DFT results

| formula | case | functional | remark | isotropic 29Si hyperfine splitting constant of the atom bearing the most spin density, in the 0 charge state [MHz] |
|---|---|---|---|---|
| Si dangling bond with one O and two C back-bonds close to the interface between a SiO2 overlayer and 3C-SiC(001) | 0.8 Å into the 3C-SiC from interface 2 | DFT-HSE06 | one site in one model; this method missed its lab check | -791.4 |
| interstitial H in the HfSiO4/Si(001) interface region | 0.1 Å into the Si from interface 2, the lower (001) face of Si against HfSiO4, bonded to 1 O at charge +1, bonded to 1 Si at charge -1 | DFT-HSE06 | one site in one model; its rebonding leaves an atom further out short of a bond; this method missed its lab check | -222.7 |